Compound & System & Functional & Remark & Lowest frequency of resonant phonon scattering, identified from phase shifts, sharp or broad [THz] \\
\hline
4H-SiC & Ir$_{\mathrm{Si}}$ center, 4H polytype, hexagonal (h) Si site, charge +1 & r2SCAN + T-matrix & not checked against measurements; the defect's scattering is probably a little low; a charged defect's resonance can depend on the cell's size & 3.4 \\